crystal	space group	system	method	remark	result
BaAs2Sb	C2/m, No. 12	-	MACE-MPA-0 (machine-learned potential)	-	atomic volume 31 Å³/atom
NbNi4	I4/m	-	DFT-PBEsol	-	elastic stiffness constant C33 302.0 GPa; elastic stiffness constant C44 118.9 GPa; direction-averaged Drude plasma frequency 2.920 eV; ωp (basal plane) 3.026 eV; ħω_p,c 2.697 eV; ρ0λ averaged over transport directions 12.11 10⁻¹⁶ Ω m²
TiZrHfS6	Cm, No. 8	-	r2SCAN+D3(BJ)	doubtful	electron effective mass m* 0.78 m_0
GaIn3Au4Hf4	P-43m, No. 215	-	DFT-PBEsol	-	electron effective mass m* 0.31 m_0
CuK4RbO2Te	P4/mmm, No. 123	-	DFT-PBEsol	-	modulus of rigidity (Hill average) 11.13 GPa; isotropic Young's modulus in the Voigt–Reuss–Hill (VRH) scheme 28.96 GPa; elastic stiffness constant C11 44.09 GPa; elastic stiffness constant C12 10.63 GPa; elastic stiffness constant C13 14.55 GPa
Y2LaNO2	P-3m1, No. 164	on the lattice of LaSc2NO2	DFT (LDA)	-	computed energy band gap 0.0 eV
Ag2Al7	P-31m	-	optB88-vdW	doubtful	density of states within about 0.2 eV of the Fermi energy 0.305 states/eV per atom
WVZr	P4/nmm, No. 129	-	DFT-HSE06	-	computed energy band gap 0.0 eV
BeCN2	I-4m2, No. 119	-	DFT-PBEsol	-	elastic stiffness constant C33 463.6 GPa; elastic stiffness constant C44 7.79 GPa; isotropic Poisson ratio (VRH) 0.369
NiLaSb	P63/mmc, No. 194	-	HSEsol+SOC	-	computed energy band gap 0.0 eV
CaLaAu2As2	P-3m1	-	r2SCAN+rVV10	-	density of states within about 0.2 eV of the Fermi energy 0.362 states/eV per atom
Al6Ga3ZrHf2	Fmmm, No. 69	at 2 GPa	DFT-r2SCAN	-	atomic volume 17 Å³/atom